Simulation summary

With r2SCAN on HSE06 geometries, we obtain for an oxygen–titanium divacancy (V_O–V_Ti) in rutile (TiO2) (charge -1, spin 1/2, about C1 symmetry, nucleus: Ti with 6 O at 1.88 to 2.01 Å, 2.01 Å from the atom with the most spin) (remark: this charge is never the stable one; in a test radical the isotropic part was over 25% off the all-electron value) a ⁴⁷Ti isotropic hyperfine coupling constant of 5.49 MHz and an A_dip(⁴⁷Ti) (A∥ = A_iso + 2A_dip) of -0.23 MHz.
Calculations on the titanium–oxygen complex (Ti_In–O_i) in bixbyite In2O3 in Ia-3 (charge 0, spin 1/2, on the In site with 6 O at a mean 2.19 Å, about C1 symmetry, nucleus: Ti with 7 O at 1.85 to 2.23 Å, part of the defect, 1.85 Å from the atom with the most spin) with PBEsol on HSE06 geometries (remark: transition-metal guests' couplings missed their lab check; this charge is never the stable one; much of the isotropic part may be the PAW potential's error; the orbital term is left out, and may be large) yield a ⁴⁷Ti isotropic hyperfine coupling constant of 3.12 MHz.
With HSE06, we obtain for a titanium interstitial defect (Ti_i) in gallium nitride GaN (charge +3, spin 1/2, about Cs symmetry, nucleus: Ti with 6 N at 1.83 to 2.68 Å and 5 Ga at 2.46 to 2.58 Å, part of the defect and with the most spin) (remark: transition-metal guests' couplings missed their lab check; much of the isotropic part may be the PAW potential's error; the orbital term is left out, and may be large) a ⁴⁷Ti isotropic hyperfine coupling constant of 40.0 MHz.
Calculations on a titanium-on-hafnium substitution (Ti_Hf) in hafnium zirconium oxide HfZrO4 in Pc (polar orthorhombic phase, Hf and Zr in alternate (001) planes, charge -2, spin 1, about C1 symmetry, nucleus: Ti with 7 O at 2.15 to 2.41 Å, part of the defect and with the most spin) with r2SCAN on HSE06 geometries (remark: transition-metal guests' couplings missed their lab check; much of the isotropic part may be the PAW potential's error; the orbital term is left out, and may be large; in a test radical the isotropic part was over 25% off the all-electron value) yield a ⁴⁷Ti isotropic hyperfine coupling constant of 19.9 MHz.
With DD-PBE0 on HSE06 geometries, we obtain for substitutional titanium (Ti_C) in C in Fd-3m (charge -1, spin 1/2, about D2d symmetry, nucleus: Ti with 12 C at 1.85 to 2.58 Å, part of the defect and with the most spin) (remark: transition-metal guests' couplings missed their lab check; much of the isotropic part may be the PAW potential's error; the orbital term is left out, and may be large) a ⁴⁷Ti isotropic hyperfine coupling constant of 19.5 MHz.